First-principles data

Q: What does ωB97M-V/C-PCM//B3LYP-D4 give for Si–O bond cleavage in Si(OH)₃-OH by HF with H₃O⁺ in aqueous solution (with 3 extra water molecules treated explicitly, 1 mol L⁻¹ preassembled etchant, via an associative pathway) (remark: this method missed its lab check; the change with temperature is unreliable)?
A: The lg(k/s⁻¹) per bond from Eyring theory at 80 °C and c(preassociated etchant) = 1 mol/L is 1.4.